Calculated properties

At the vdW-DF-C09 level, HfMoN₆Zr₄ in #12 (remark: doubtful: it includes the strain energy of another functional's geometry) shows a formation energy of -1.6 eV/atom.
According to GGA-PBEsol, Au₄Cd₃Zr₂ in #12 (remark: doubtful: it relaxed to a cell whose proportions differ from the given one's by over 8%) has a formation energy of -0.4 eV/atom.
At the r2SCAN meta-GGA level, Al₅Ni₂Rh in #44 shows a formation energy of -0.5 eV/atom.
According to MACE-MPA-0 (machine-learned potential), Cu₂Ta in #227 has a formation energy of 0.1 eV/atom.
At the PET-MAD-S 1.6 (machine-learned potential) level, Cs₂H₆Si in #225 shows a formation energy of -0.2 eV/atom.
At the rVV10 level, Br₂COS in #14 shows a formation energy of -0.5 eV/atom.
At the MS2 level, C₁₂H₁₀I₂CdN₂O₄ in #2 (remark: doubtful: it includes the strain energy of another functional's geometry) shows a formation energy of -0.4 eV/atom.
At the BEEF-vdW level, Cu₃SSeTl₂ in #160 shows a formation energy of -0.2 eV/atom.
According to MACE-MPA-0 (machine-learned potential), Pb₅Se₆Sn in #12 has a formation energy of -0.6 eV/atom.
According to GGA-PBEsol, Fe3Co in Immm has a formation energy of 0.0 eV/atom.
At the r2SCAN meta-GGA level, As₂BiPt₂Sb in #4 shows a formation energy of -0.5 eV/atom.
At the rSCAN level, AuBr₂ClCs₂Rb₂ in #10 (remark: doubtful: it includes the strain energy of another functional's geometry) shows a formation energy of -1.6 eV/atom.
At the DFT-LDA level, BiCsInK in #160 shows a formation energy of -0.2 eV/atom.
According to r2SCAN meta-GGA, Cd₂Ge₃ in #12 has a formation energy of 0.3 eV/atom.
At the GGA-PBEsol level, AgS₂Sb in #99 shows a formation energy of -0.2 eV/atom. In the lab, AgS2Sb (phase not stated) shows a formation enthalpy of -103 kJ/mol (298 K, EMF).
At the PET-OMat-S (machine-learned potential) level, AsHgSn in #5 shows a formation energy of 0.1 eV/atom.